Computed values

DD-PBE0 on HSE06 geometries run on HfO4Zr (Pc, #7), Al–W complex (Al_{Zr}–W_{Hf}), polar orthorhombic phase, Hf and Zr in alternate (001) planes, charge -3, spin 1, about C1 symmetry, nucleus: Zr with 7 O at 2.06 to 2.45 Å and 1 W at 2.77 Å, 2.77 Å from the atom with the most spin (remark: hardly checked against measurements for such a metal; the isotropic part lacks core polarization) finished: ⁹¹Zr anisotropic hyperfine coupling constant b (A∥ = a + 2b) = 1.62 MHz
DD-PBE0 on HSE06 geometries run on monoclinic O2Zr (P21/c, #14), Nb–vacancy complex (Nb_{Zr}–V_{O}), charge 0, spin 1/2, on the O site with 4 Zr at a mean 2.21 Å, about C1 symmetry, nucleus: Zr with 7 O at 2.05 to 2.28 Å, 3.41 Å from the atom with the most spin (remark: hardly checked against measurements for such a metal; the isotropic part lacks core polarization) finished: ⁹¹Zr anisotropic hyperfine coupling constant b (A∥ = a + 2b) = -0.42 MHz